Computed values

According to SevenNet-0+D3(BJ) (machine-learned potential), the point defect Sb_P (site 2 of 2) in CaP2N4 (Cc) (1 out of 8) has an energy of substitution of 3.79 eV. At the r2SCAN+SOC level, the point defect As_Ti in D019 Ti3Al (1 out of 18) shows an energy of substitution of -0.71 eV. According to r2SCAN+rVV10, the point defect Mn_Ti (next to 6 Pt, 4 Ti and 2 Zn) in Ti3Pt2Zn (Pmma) (1 out of 12) (remark: doubtful: it includes the strain energy of another functional's geometry) has an energy of substitution of 0.74 eV. At the PET-MAD-S 1.6 (machine-learned potential) level, the point defect Pb_In (10-fold site) in NiIn5 (I4/mcm) (1 out of 20) shows an energy of substitution of 0.62 eV. At the SevenNet-0 (machine-learned potential) level, La substituting for Ca (site 1 of 2) in Ca4SmB3O10 (Cm) (1 in 8) shows an energy of substitution of -0.29 eV. At the GGA-PBEsol level, the point defect Ru_W in orthorhombic WO3 (Pbcn) (1 out of 8) (remark: doubtful) shows an energy of substitution of 6.44 eV. At the r2SCAN+D3(BJ) level, S substituting for O in RaB2SnO6 (R-3) (1 in 18) (remark: doubtful: it includes the strain energy of another functional's geometry) shows an energy of substitution of 3.47 eV. At the HSE06 hybrid DFT level, the point defect Se_N (site 4 of 4) in ordered Hf0.125Zr0.875N (C2/m) (1 out of 24) shows an energy of substitution of 4.03 eV. At the PET-OMat-S (machine-learned potential) level, the point defect Al_Ag in PtAg3 (Pm-3m) (1 out of 24) shows an energy of substitution of -1.61 eV. At the BEEF-vdW level, Cd substituting for Cu in RbCuO (I4/mmm) (1 in 12) (remark: doubtful: it includes the strain energy of another functional's geometry) shows an energy of substitution of 1.06 eV. At the r2SCAN meta-GGA level, the point defect As_S (site 5 of 5) in Zr4S5SeTe2 (Pm) (1 out of 15) (remark: doubtful: it includes the strain energy of another functional's geometry) shows an energy of substitution of 2.24 eV. According to r2SCAN+rVV10, the point defect Pb_Sc (5-fold site) in Sc2Zn2O5 (R3m) (1 out of 8) (remark: doubtful: it includes the strain energy of another functional's geometry) has an energy of substitution of 8.78 eV. According to DFT-LDA, the point defect Ir_Al in AlB2 (P6/mmm) (1 out of 24) (remark: doubtful: it includes the strain energy of another functional's geometry) has an energy of substitution of 0.93 eV. At the SevenNet-l3i5 (machine-learned potential) level, the point defect Au_Ta in Ta2O5 (Cmmm) (1 out of 8) shows an energy of substitution of 12.07 eV. According to r2SCAN+rVV10, Al substituting for Fe in FeB4O7 (Cmcm) (1 in 4) (remark: doubtful: the run may have ended in a false, metastable or unconverged electronic or spin state) has an energy of substitution of -1.58 eV. At the GGA-PBEsol level, the point defect Ni_Ir in IrIn6 (P4/mmm) (1 out of 4) shows an energy of substitution of 0.07 eV. At the r2SCAN+SOC level, the point defect Pd_Au in AuCuAl (Ama2) (1 out of 12) (remark: doubtful: it includes the strain energy of another functional's geometry) shows an energy of substitution of -0.65 eV. According to r2SCAN meta-GGA, the point defect Ni_Ge in MnGaGe (P4/nmm) (1 out of 8) (remark: doubtful) has an energy of substitution of -0.16 eV. According to MACE-MPA-0 (machine-learned potential), the point defect In_Ca in SrCaGe (P4/nmm) (1 out of 8) has an energy of substitution of 0.41 eV. At the WC level, the point defect Ag_Cu in La2CoCuC (P4/mmm) (1 out of 6) (remark: doubtful: it includes the strain energy of another functional's geometry) shows an energy of substitution of -0.52 eV. According to PET-OMat-S (machine-learned potential), Ge substituting for P (8-fold site) in CsZn4P3 (P4/mmm) (1 in 12) has an energy of substitution of 1.05 eV. According to PET-OMat-S (machine-learned potential), the point defect Sb_Pt (6-fold site) in Pt3Se4 (I41/amd) (1 out of 12) has an energy of substitution of 0.87 eV. According to rVV10, the point defect In_Ge (next to 2 Ir and 2 Ni) in La2Ni3IrGe4 (Cmm2) (1 out of 12) (remark: doubtful: it includes the strain energy of another functional's geometry) has an energy of substitution of 0.70 eV. At the r2SCAN meta-GGA level, the point defect Nb_Ti (site 2 of 2) in HfZrTi2N4 (P4mm) (1 out of 8) shows an energy of substitution of 1.36 eV. According to SOGGA11, the point defect Li_Cu in CuAl7 (P4/mmm) (1 out of 4) (remark: doubtful: it includes the strain energy of another functional's geometry) has an energy of substitution of -0.62 eV. According to r2SCAN+SOC, Zr substituting for Ta (site 1 of 3) in Ta5In (C2/m) (1 in 20) (remark: doubtful: it includes the strain energy of another functional's geometry) has an energy of substitution of -0.14 eV. According to GGA-PBEsol, the point defect Mn_Co (site 2 of 2) in Co3NiAl4 (P4/mmm) (1 out of 12) has an energy of substitution of 0.84 eV. At the GGA-PBEsol level, Ag substituting for Pt (next to 2 Ga and 10 Pt) in Pt8Ga (I4/mmm) (1 in 24) shows an energy of substitution of 0.27 eV. At the PET-OMat-S (machine-learned potential) level, the point defect As_Bi in Na2InBiI6 (R3) (1 out of 4) shows an energy of substitution of 1.30 eV. At the HSE06+D3(BJ) level, vanadium at the tantalum position (4-fold site) in Ta2W2S7Te (P1) (1 out of 4) (remark: doubtful: it includes the strain energy of another functional's geometry) shows an energy of substitution of 0.27 eV. At the HSE06 hybrid DFT level, Ga substituting for Sb in Au2Sb (P63/mmc) (1 in 8) shows an energy of substitution of -0.32 eV. According to GGA-PBEsol, the point defect Mg_Zn in LaPt4Zn (Cmmm) (1 out of 6) has an energy of substitution of -0.24 eV.